First-principles data

* melt-quenched amorphous InGaZnO₄ (quench rate 270 K/ps), Ga atom (neighbours O at 1.78, 1.86 and 1.90 Å; H at 1.60 Å; nearest metal Zn at 3.02 Å; 1.6 Å from the defect) at an O vacancy holding one H (charge +1; as H on metal; the missing O was bonded to 2 In and 2 Ga; nearest metals Ga at 1.9 Å, In at 2.2 Å, Ga at 2.6 Å, In at 2.8 Å and In at 3.5 Å): r2SCAN meta-GGA (remark: such values missed their lab check; a learned potential made the glass) C_Q(⁷¹Ga) -25.2 MHz, quadrupole asymmetry parameter η 0.53